DFT results

## RuIr3 [P63/mmc], (0001) surface, 10.9 Å film
optB88-vdW results
remark: doubtful: it includes the strain energy of another functional's geometry
surface energy: 2.80 J/m²